{"formula": "MnSc₃C₃(001) slab", "sg": "Cmcm", "case": "7.0 Å thick", "xc": "r²SCAN", "density of states within about 0.2 eV of the Fermi energy [states/eV per atom]": 0.520}
{"formula": "MnLi₂Br₅", "sg": "Cm", "xc": "r²SCAN", "lattice parameter along the a axis [Å]": 10.36, "b-axis lattice constant [Å]": 8.565, "c-axis length [Å]": 6.121}
{"formula": "TiAuAl", "sg": "F-43m", "xc": "DFT-LDA", "remark": "doubtful", "direction-averaged hole mass mh (harmonic mean) [m_0]": 0.360}
{"formula": "MoSi2-type AlAu₂(100) slab", "sg": "I4/mmm", "case": "6.7 Å thick", "xc": "r²SCAN", "mean distance to the closest neighbouring atom [Å]": 2.613, "slab thickness between the outermost nuclei [Å]": 4.897, "min. internuclear distance [Å]": 2.599}
{"formula": "Sn₄Ru(010) slab", "sg": "Ccce", "case": "11.8 Å thick", "xc": "HSE", "work function [eV]": 3.96}
{"formula": "Mo₈NiCr₇B₈", "sg": "Cm", "xc": "HISS", "calculated bandgap [eV]": 0.00}
{"formula": "LaYbO3", "sg": "Pnma", "case": "(100) surface, 9.0 Å film", "xc": "r²SCAN", "remark": "4f levels left out", "E_vac − E_VBM [eV]": 5.51}
{"formula": "ZnYMgCa", "case": "thin film exposing the (110) face, ca. 10 Å thick, outermost calcium exchanged for lithium", "xc": "GGA-PBEsol", "mean distance to the closest neighbouring atom [Å]": 2.965, "thickness t measured between outermost atomic centres [Å]": 7.380, "substituent–host NN distance in the slab [Å]": 2.864}
{"formula": "V₂Se", "sg": "P4/nmm", "case": "Br_{Se}, substituted fraction x = 1/8", "xc": "HSE06+D3(BJ)", "density of states within about 0.4 eV of the Fermi energy [states/eV per atom]": 0.569}
{"formula": "TiNi2Cu", "sg": "Pmmn", "case": "Mg substituting for Ti, 1 in 8", "xc": "GGA-PBEsol", "density of states within about 0.4 eV of the Fermi energy [states/eV per atom]": 0.581}
{"formula": "CdCa₂I₆", "sg": "C2/m", "xc": "r2SCAN0", "calculated largest Eg near the Fermi energy [eV]": 4.475, "calculated energy gap between occupied and unoccupied states [eV]": 4.475}
{"formula": "Ni₃Ti₂(001) slab", "sg": "Cmcm", "case": "6.4 Å thick", "xc": "HSE", "remark": "doubtful: it includes the strain energy of another functional's geometry", "surface energy [J/m²]": 1.99}
{"formula": "CuLi4", "sg": "I4/m", "xc": "OFR2", "density of states within about 0.4 eV of the Fermi energy [states/eV per atom]": 0.387}
{"formula": "GeSi3", "sg": "P3m1", "case": "neutral Si vacancy (site 4 of 6), 32-atom cell", "xc": "AM05", "calculated energy gap between occupied and unoccupied states [eV]": 0.000}
{"formula": "clinopyroxene MnGeO₃(001) slab", "case": "5.2 Å thick", "xc": "r²SCAN", "remark": "not the ground state", "E_vac − E_VBM [eV]": 4.89}
{"formula": "AgNa₄I₅(11-20) slab", "sg": "R-3m", "case": "6.7 Å thick", "xc": "HSE", "calculated bandgap [eV]": 3.30}